triclinic Ca₂MnN₃ in P1̄, No. 2 / BEEF-vdW / net moment 0.00 μB per atom